Simulation summary

NiSi (Pnma), Cd on Si's site, rich limits set by the pure elements or spontaneous vacancies, ignoring other compounds by PBEsol on r²SCAN geometries (remark: not checked against measurements) => solution energy (Ni-rich, Cd from bulk Cd) 0.57 eV, solution energy (Si-rich, Cd from bulk Cd) 1.75 eV
Ir (Fm-3m), Sc on Ir's site by PBEsol on r²SCAN geometries (remark: not checked against measurements) => solution energy (against bulk Sc) -2.27 eV
RuSi (Pm-3m, No. 221), Ag(i) by optB86b-vdW on r²SCAN geometries (remark: not checked against measurements; it pushes an atom of Si off its site) => solution energy (against bulk Ag) 7.62 eV
Ni2Si (Pnma, No. 62), Nb(Ni), most favorable crystallographically distinct site, rich conditions limited only by the pure elements or spontaneous vacancies, no other intermetallics or compounds included by optB86b-vdW on r²SCAN geometries (remark: not checked against measurements) => solution energy (Ni-rich, Nb from bulk Nb) 0.90 eV, solution energy (Si-rich, Nb from bulk Nb) 0.09 eV